Simulation summary

Within harmonic transition-state theory on RPBE//rev-vdW-DF2, CHNH_ad → CNH_ad + H_ad on Al-terminated γ-TiAl (110) is found to have a log10 of the rate constant of the forward reaction in s⁻¹ at 200 °C of 11.2, a log10 of the rate constant of the forward reaction in s⁻¹ at 300 °C of 11.6, a log10 of the rate constant of the forward reaction in s⁻¹ at 400 °C of 11.9 and a log10 of the reverse rate coefficient in s⁻¹ per surface site at 300 °C, for unit coverages of the reacting species of 7.8.